[transition-state theory on optB88-vdW//r2SCAN+rVV10] bare Pt(111), reaction HfCpCl3 → C5H4Cl3Hf* + H* (by C-H scission; HfCpCl3 = trichloro(cyclopentadienyl)hafnium), 1.07 nm² cell, gas at 10 Pa (remark: r2SCAN+rVV10 missed its lab check on sticking probabilities; assumes that the H is carried off; its electronic state is in doubt; with estimated vibrations): log10 of the net rate per site in s⁻¹ at 150 °C, for this reaction in the absence of competing ones = 3.8, log10 of the net rate per site in s⁻¹ at 250 °C, for this reaction in the absence of competing ones = 4.0, log10 of the net rate per site in s⁻¹ at 350 °C, for this reaction in the absence of competing ones = 3.6, log10 of the net rate per site in s⁻¹ at 450 °C, for this reaction in the absence of competing ones = 3.0